{"compound": "intermetallic CoNiAl3", "space_group": "#160", "method": "PET-OMat-S (machine-learned potential)", "arithmetic mean of the Voigt and Reuss shear moduli [GPa]": 51.62, "E_VRH [GPa]": 133.7, "single-crystal elastic constant C11 [GPa]": 165.3, "single-crystal elastic constant C12 [GPa]": 87.15, "single-crystal elastic constant C13 [GPa]": 70.63, "single-crystal elastic constant C33 [GPa]": 192.2}
{"compound": "KAsGeO", "space_group": "#160", "method": "MACE-MPA-0 (machine-learned potential)", "remark": "doubtful: it relaxed to a cell whose proportions differ from the given one's by over 8%", "arithmetic mean of the Voigt and Reuss shear moduli [GPa]": 3.33, "E_VRH [GPa]": 9.15, "single-crystal elastic constant C11 [GPa]": 18.20, "single-crystal elastic constant C12 [GPa]": 4.34, "single-crystal elastic constant C13 [GPa]": 8.14, "single-crystal elastic constant C33 [GPa]": 38.70}
{"compound": "Ti4C3N", "space_group": "#221", "method": "GFN1-xTB (tight binding)", "arithmetic mean of the Voigt and Reuss shear moduli [GPa]": 136.7, "E_VRH [GPa]": 350.0, "single-crystal elastic constant C11 [GPa]": 450.5, "single-crystal elastic constant C12 [GPa]": 173.0, "single-crystal elastic constant C44 [GPa]": 135.3}
{"compound": "potassium tantalum niobium oxide K2TaNbO6", "space_group": "#225", "method": "SevenNet-0 (machine-learned potential)", "arithmetic mean of the Voigt and Reuss shear moduli [GPa]": 106.5, "E_VRH [GPa]": 265.8, "energy per atom referenced to the Pmm2 structure [meV/atom]": 3.29, "VRH Poisson's ratio": 0.247, "longitudinal wave speed cL in a polycrystal [km s⁻¹]": 7.510, "transverse wave speed cT in a polycrystalline solid [km s⁻¹]": 4.351}